First-principles data

* gas-phase ligand exchange Ir(acac)(cod) + AlH3 → IrH(cod) + AlH2(acac), acac: acetylacetonate, cod: 1,5-cyclooctadiene: transition-state theory with Eckart tunneling on ωB97M-V//ωB97X-D3(BJ) (remark: not checked against measurements; in ωB97M-V at 300 °C it's limited by collisions, so only an upper bound; overstated, as the saddle lies below the reactants; the pair may be trapped as a complex) log10 of the bimolecular rate constant in cm³/(molecule·s) at 100 °C (high-pressure limit) -9.4, log10 of the bimolecular rate constant in cm³/(molecule·s) at 200 °C (high-pressure limit) -9.3, log10 of the bimolecular rate constant in cm³/(molecule·s) at 300 °C (high-pressure limit) -9.3, log10 of the bimolecular rate constant in cm³/(molecule·s) at 400 °C (high-pressure limit) -9.3
* a 5-layer stack of MoS2 in AbA BcB CaC BcB CaC stacking, sites lettered from the bottom, anions in capitals: HSE06 on r2SCAN+rVV10 geometries (remark: not checked against measurements) calculated VBM–CBM gap 1.47 eV
* the reaction Cu(dmap)2* → Cu(dmap)* + dmap* on Al-terminated θ-CuAl2(001) precovered with 5.5 CH3 per nm², 1.83 nm² cell, dmap: 1-dimethylamino-2-propoxide: harmonic transition-state theory on RPBE//rev-vdW-DF2 (remark: the surface itself rearranges; the layer rearranges into a higher form than its reference, and a lower one may exist; may be too fast, as any rise to the separated fragments isn't counted) decadic logarithm of the forward rate coefficient in s⁻¹ at 200 °C 10.9, decadic logarithm of the forward rate coefficient in s⁻¹ at 300 °C 11.1, decadic logarithm of the forward rate coefficient in s⁻¹ at 400 °C 11.3, base-10 logarithm of the reaction probability per incident gas molecule at 300 °C, if not blocked by the layer -4.3
* a bilayer of WSSe (S-W-Se from the bottom) on WSSe (Se-W-S from the bottom) in AbA AcA stacking, sites lettered from the bottom, anions in capitals: rev-vdW-DF2 (remark: not checked against measurements; sensitive to the choice of valence shells) relative energy with respect to AbA BaB stacking 70.61 meV per unit cell, vertical distance between the nearest atomic planes of adjacent layers 3.600 Å
* single Ru adatom at an Si-decorated B step of Ru(0001) (triangular microfacet, Si in every third edge site): transition-state theory on PBEsol (remark: the same calculation in r2SCAN+rVV10 missed its lab check on barriers; functionals disagree on its spin; the added element's arrangement is assumed) terrace hopping rate per path at 25 °C 0.0065 s⁻¹, terrace hopping rate per path at 100 °C 5.9 s⁻¹, terrace hopping rate per path at 250 °C 14000 s⁻¹, terrace hopping rate per path at 400 °C 1e+06 s⁻¹
* one Cu atom on free-standing monolayer 1H-MoSe2 with O in place of one Se of the upper face: RPBE on r2SCAN+rVV10 geometries (remark: the same calculation in r2SCAN+rVV10 missed its lab check) E<sub>b</sub> at the lowest-energy site, relative to the free atom (positive = bound) 0.67 eV, energy at the most stable site relative to an adatom on the pristine sheet 0.01 eV
* *CH<sub>3</sub>NH<sub>2</sub> decomposition to *CH<sub>3</sub> + *NH<sub>2</sub> over the Si-terminated (021) facet of ZrSi<sub>2</sub> (lattice constants c < a < b): RPBE//rev-vdW-DF2 barrier height from the adsorbed reactant to the transition state 1.42 eV, apparent activation energy relative to the gas-phase reactant 0.97 eV
* a Ga vacancy near the interface of amorphous HfO2 on amorphous InGa3Zn2O8, 3.0 Å into the amorphous InGa3Zn2O8 from interface 1: r2SCAN meta-GGA (remark: one site in one model; the glass itself may hold the carrier; the defect moves or rebonds away from this site; includes a wider rearrangement of the stack; the same calculation in HSE06 missed its lab check) thermodynamic transition level ε(+2/0) relative to the valence band maximum of amorphous InGa<sub>3</sub>Zn<sub>2</sub>O<sub>8</sub> 0.06 eV
* gas-phase reaction BH2OCH(CH2N(CH3)2)(CH3) → CH3N(CH3)CH2CHCH2 + BH2OH: ωB97M-V//PBE0-D3(BJ) (remark: not checked against measurements) reaction enthalpy at 298 K 113.3 kJ mol⁻¹
* H on O's site in a stack of amorphous HfO2 between Ru(0001) electrodes, 1.0 Å from the electrode's outer plane at interface 1, at a site bonded to 3 Hf + 1 Ru, 10.5×10¹³ per cm²: LAK (remark: one site in one model; the defect moves or rebonds away from this site) number of electrons donated to the metal gate by the defect, Bader partitioning 0.62, q<sub>B</sub>(H), the net Bader charge -0.43 e
* a-Al<sub>2</sub>O<sub>3</sub> surface, F surface density 7.2 nm⁻², reaction AlI2* + F* + HI(g) → AlI3* + HF(g) at a top Al atom (originally bonded to 2 O and 2 F), surface area of 1.11 nm² per cell: ωB97M-V//r2SCAN+rVV10 (remark: not checked against measurements; a state may be metastable; one patch of a glass that a learned potential made; the surface is metastable, as it has a lower form) reaction energy of the ligand's uptake 1.28 eV
* reaction ScCl* → Sc* + Cl* on Al/Sc-terminated Al3Sc(111) precovered with 12.1 N per nm², in-plane cell area 1.16 nm²: RPBE//rev-vdW-DF2 (remark: the layer has a lower arrangement that the search missed; the barrier may be too high, as the path starts above the reactants' lowest state; the surface itself rearranges; the layer rearranges into a higher form than its reference, and a lower one may exist; may include a further rebuilding of the surface) ΔE<sub>TS</sub> relative to the clean surface (gas-phase reference for both) -2.25 eV
* polar orthorhombic (space group No. 29) HfO<sub>2</sub> co-substituted with Al (6.25% of cation sites) and Ce (3.12% of cation sites) plus compensating O-site vacancies (1.56% of O sites), zero pressure, one Hf<sub>29</sub>Al<sub>2</sub>CeO<sub>63</sub> SQS: DFT-LDA (remark: not checked against measurements) average ion-clamped dielectric constant ε<sub>∞</sub> 5.18
* P21/c ZrO<sub>2</sub> with 6.25% of the cations replaced by Ga, charge-balanced by O vacancies at 1.56% site concentration, in-plane cell vectors of the polar phase's (001) plane scaled by +2% biaxial strain, own orientation of lowest energy, one special quasi-random Zr<sub>30</sub>Ga<sub>2</sub>O<sub>63</sub> cell: DFT-LDA (remark: not checked against measurements) shortest axis of the pseudocubic unit cell 5.098 Å, middle pseudocubic lattice parameter 5.107 Å, largest pseudocubic lattice parameter 5.301 Å
* beta-Si<sub>3</sub>N<sub>4</sub>, P<sub>Si</sub>, spin state with total moment 0 μB for defect charge +1 and 1 μB for defect charge 0: r2SCAN + one-dimensional multiphonon theory with HSE06 coupling (remark: one charge is never the lowest (negative U); such values missed their lab check badly, and real capture can be far faster) direct MPE hole capture cross section at 300 K (initial charge 0) 3.3e-21 cm²
* Si(100)(2×1) with 0.5 ML NH<sub>2</sub> and 0.5 ML H paired on each dimer, with NH<sub>2</sub> confined to one side of the row, surface N atom (bonded to 2 H and Si, and to Al of the adsorbate; donating an H bond to N; 0.1 Å below the adsorbate-free surface's top heavy atom) beside intact adsorbed AlCl3, areal coverage of 0.85 per square nanometer: r2SCAN+rVV10 minimum bond distance r<sub>min</sub>(N–H) 1.02 Å, longest N-H bond distance 1.04 Å, internuclear distance of the nitrogen-silicon bond 1.86 Å, N–Al bond length to the adsorbate 1.95 Å, H-to-acceptor separation in the H bond donated to nitrogen 2.17 Å
* a-InGaO (In:Ga = 3:1), In atom (bonded to 6 O; 2.52 Å from the defect) at interstitial H (charge +1; as a hydroxyl; nearest metals Ga at 2.4 Å, In at 2.5 Å, Ga at 2.5 Å, In at 2.5 Å and In at 2.6 Å): r2SCAN meta-GGA (remark: such values missed their lab check, which had only other elements; a learned potential made the glass; the structure isn't a minimum in HSE06) ¹¹⁵In quadrupolar coupling constant C_Q -197 MHz, η<sub>Q</sub> 0.88
* cubic Cu in Fm-3m, freestanding 1.77-nm-thick (110)-oriented thin film, 14 ML, T = 300 K, I ∥ [1-10], atomic-sphere projection: r2SCAN meta-GGA layer-resolved ballistic conductance fraction (layer 1 from the top) 6.9 %, layer-resolved ballistic conductance fraction (layer 2 from the top) 7.1 %, layer-resolved ballistic conductance fraction (layer 3 from the top) 7.1 %, layer-resolved ballistic conductance fraction (layer 4 from the top) 6.9 %, layer-resolved ballistic conductance fraction (layer 5 from the top) 7.4 %, layer-resolved ballistic conductance fraction (layer 6 from the top) 7.1 %
* the product complex of the gas-phase reaction Hf(CH3)2Cp2 + Si(NH2)4 → Hf(NHSi(NH2)3)(CH3)2Cp + CpH, singlet; second reactant: a molecular model of an amino group; surface modeled: silicon nitride: ωB97M-V//ωB97X-D3(BJ) (remark: not checked against measurements) enthalpy relative to the separated reactants at 298 K 20.2 kJ mol⁻¹
* reaction WF<sub>4</sub>(OH)(g) + e⁻ → WF<sub>3</sub>(OH)⁺(g) + F⁻(g) + e⁻: PBE0-D3(BJ)//ωB97X-D3(BJ) (remark: not checked against measurements) thermochemical reaction threshold ΔE(0 K) 9.77 eV
* 3C-SiC in F-43m, Hf<sub>C</sub>, charge-neutral defect, Hf relaxed from the lattice site to an interstitial-like position next to a vacancy: DFT (PBEsol) (remark: from a small supercell, whose images affect the defect strongly) interatomic distance from Hf to each of its 3 nearest C among the neighbours of Hf and of its original site 2.32 Å, longitudinal force constant between Hf and each of the 3 nearest C atoms neighboring it or its starting site 5.9 eV/Å², interatomic distance from Hf to each of its 3 nearest Si among the neighbours of Hf and of its original site 2.36 Å, longitudinal force constant between Hf and each of the 3 nearest Si atoms neighboring it or its starting site 15.5 eV/Å², 4th shortest Hf···Si contact distance among Si atoms adjacent to Hf or to its initial position 2.74 Å, longitudinal spring constant between hafnium and its 4th nearest silicon atom among the neighbors of its relaxed and initial positions 4.0 eV/Å²
* β-Ga<sub>2</sub>O<sub>3</sub> in C2/m, (C<sub>O</sub> + H<sub>i</sub>) complex, charge 0, spin 1/2, on the O site with 3 Ga at a mean 1.91 Å, about Cs symmetry, nucleus: H with 1 C at 1.08 Å, part of the defect, 1.08 Å from the atom with the most spin: PBEsol on HSE06 geometries (remark: this charge is never the stable one) isotropic ¹H HFCC a<sub>iso</sub> -32.7 MHz, T(¹H) (A∥ = A<sub>iso</sub> + 2T) -13.7 MHz, net unpaired spin inside the atomic Voronoi polyhedron 0.045 electrons
* a single Co adatom on bare TiN(100): r2SCAN+rVV10 (remark: functionals disagree on its spin) distance to the closest N atom at the energetically most favorable site 1.89 Å, adsorption height at the most stable site, measured from the clean surface's topmost atom 1.75 Å, Bader charge at the most stable site -0.22 e, adatom local spin magnetic moment, magnitude, by Hirshfeld analysis at the energetically most favorable site 2.41 μ_B
* (101)-oriented α-cristobalite SiO<sub>2</sub> with a single-silanol surface concentration of 4.9 × 10¹⁴ cm⁻², O atom (in a molecule with no bond to the surface; bonded to H and O; accepting an H bond from O) of intact adsorbed H2O2, areal coverage of 0.61 per square nanometer: r2SCAN ΔSCF on r2SCAN+rVV10 geometries (remark: its lab check passed, but had no case like this) ΔBE_initial(O 1s) vs. substrate peak 2.36 eV